First-principles data

Task: estimate the r²SCAN+rVV10 result for BaAg$_{2}$IrBr$_{8}$ (P$\bar{1}$).
Answer: Fermi-level density of states 0.56 per eV per atom